Computed values

| compound | symmetry | system | theory | calculated widest gap near the Fermi level [eV] | calculated gap between filled and empty levels [eV] |
|---|---|---|---|---|---|
| KHg₂AlS₄ | I222 | neutral point defect Kᵢ, 32-atom supercell | DFT-HSE06 | 1.867 | 0.000 |
| ordered In₀.₈Al₀.₂As | I4̄ | point defect Ga_In, substituted fraction x = 1/16 | evGW0@r2SCAN | 0.792 | 0.792 |